Computed values

the reaction CH3C(CH2)2NH2* → CH3C(CH)(CH2)NH2* + H* on Mo/N-terminated β-Mo2N(001) by r2SCAN+rVV10//rev-vdW-DF2 (remark: not checked against measurements) → reaction energy (each species adsorbed separately) 0.06 eV
*CH2C(O)CHC(CH)O + *O → *CH2C(O)CHC(C)O + *OH on Ru(10-11) by RPBE//rev-vdW-DF2 (remark: not checked against measurements) → reaction energy (each species adsorbed separately) 0.23 eV
decomposition of chemisorbed or physisorbed Ti(NH2)Br to surface-bound Ti(NH2) and Br on N/Ti-terminated TiN(100) by r2SCAN+rVV10//rev-vdW-DF2 (remark: this method puts whole depositions too far uphill) → reaction energy (each species adsorbed separately) 1.43 eV
F-covered Mo(110) (8.0 F atoms per nm² on the terrace), etch step *MoOF2 + *F → MoOF3(g) (the Mo is an adatom, and takes F from the terrace), 1.12 nm² surface cell by r2SCAN+rVV10 (remark: not checked against measurements; a structure isn't fully relaxed) → reaction energy (to the adsorbed products, before desorption) 0.29 eV, reaction energy (to the adsorbed product in its lowest form found) -0.11 eV
decomposition of surface-bound SiFI3 to SiFI2* and I* on Ru/Si-terminated CsCl-type RuSi (110) by r2SCAN+rVV10//rev-vdW-DF2 (remark: not checked against measurements) → reaction energy (each species adsorbed separately) -2.10 eV
methyl-functionalized amorphous SiO2 (model of SiOCH) with 2.8 Si-CH3/nm² and 1.4 OH/nm², reaction ethanedithiol → C2H5S2* + H* (by S-H scission, opening one of the surface's Si-O bonds; ethanedithiol = 1,2-ethanedithiol), 1.45 nm² supercell by optB88-vdW//r2SCAN+rVV10 (remark: not checked against measurements; one patch of a glass that a learned potential made; the slab may have a lower form) → reaction energy (from the separated reactants to the adsorbed products) -0.42 eV
hydroxylated m-ZrO2(-111) with 4.5 × 10¹⁴ bridging OH/cm², reaction MoCl5 → MoCl4* + Cl* at a full inhibitor layer of bis(dimethylamino)dimethylsilane (bound by SiMe2(NMe2)2 + H* → SiC4H12N* + C2H7N; 2.3 per nm²), less one molecule per cell,, 1.33 nm² supercell by HSE06-D3(BJ)//r2SCAN+rVV10 (remark: not checked against measurements; in the adsorbed product the ligand only bridges to the surface; other bonds change too) → reaction energy (from the separated reactants to the adsorbed products) -3.88 eV
H loss from CH3O* to give HCHO* and H* on Si-terminated C49-TiSi2(021) (a axis shortest, b axis longest) by RPBE//rev-vdW-DF2 (remark: not checked against measurements; the surface itself rearranges) → reaction energy (each species adsorbed separately) 0.57 eV
Si(100)-(2×1) with H-Si-Si-H surface dimers (one H per dimer atom), reaction Si-H* + B2H6 → Si-B2H5* + H2, 1.18 nm² supercell by r2SCAN+rVV10 (remark: not checked against measurements; other bonds change too) → reaction energy (from the separated reactants to the separated products) -0.04 eV
reaction Pt(MeCp)(CH3)3* → Pt(cyclo[C(CH2)CHCHCHCH])(CH3)3* + H* on Si-terminated PtSi(011) (axes b < a < c) by optB88-vdW//rev-vdW-DF2 (remark: this method puts whole depositions too far uphill; a pose with a barely broken bond is lower) → reaction energy (each species adsorbed separately) -0.80 eV
the reaction CH3N(CH3)CH2C(CH3)(O)O* → CH3N(CH2)CH2C(CH3)(O)O* + H* on Cu(111) by RPBE//rev-vdW-DF2 (remark: not checked against measurements) → reaction energy (each species adsorbed separately) 0.68 eV
the reaction Ta(CH3)Cl4* → TaCl4* + CH3* on Al-terminated Al3Ta(110) by r2SCAN+rVV10//rev-vdW-DF2 (remark: this method puts whole depositions too far uphill; the program warned about an electronic state) → reaction energy (each species adsorbed separately) -0.71 eV
a-Al2O3 slab with 7.2 surface OH per nm², reaction O-[C3H9Si]* + MoCp2H2 → O-MoH(C5H5)2* + [C3H9Si]H (MoCp2H2 = bis(cyclopentadienyl)dihydridomolybdenum) at a full inhibitor layer of (dimethylamino)trimethylsilane (bound by SiMe3(NMe2) + H* → SiC3H9* + C2H7N; 2.7 per nm²), 1.11 nm² supercell by r2SCAN+rVV10 (remark: not checked against measurements; one patch of a glass that a learned potential made; the slab has a lower form) → reaction energy (from the separated reactants to the adsorbed products) 1.10 eV, reaction energy (from the separated reactants to the separated products) 1.50 eV
a-SiO2 (1 OH per 6 Si, Si36O75H6 supercell), reaction Si-OH + NH3 → Si-NH2 + H2O of one molecule with one Si-OH bond, one representative site: d(Si–O) = 1.61 Å, ∠Si–O–H = 125°, attacked Si neighbors 4 O, leaving O neighbors 1 H + 1 Si by r2SCAN+rVV10 (remark: this method missed its lab check on reaction energies; the glass is a bond-switching model) → reaction energy (from the free gas and the empty glass, with the by-product removed to the gas, negative if favourable) 0.51 eV
β-Si3N4(0001) passivated by 6.0 NH2 and 6.0 NH per nm², etch step (*N)2SiF2 + F2(g) → (*N)SiF3 + *NF (F2 breaking the Si-N back bond; once the site has reacted with 1 HF; the site also has a dative bond to *NH2), 1.50 nm² surface cell by r2SCAN+rVV10 (remark: not checked against measurements) → reaction energy (from the separated reactants to the product) -3.33 eV
decomposition of chemisorbed or physisorbed CH2N to surface-bound HCN and H on Ni/Si-terminated NiSi(111) by optB88-vdW//rev-vdW-DF2 (remark: not checked against measurements) → reaction energy (each species adsorbed separately) -0.04 eV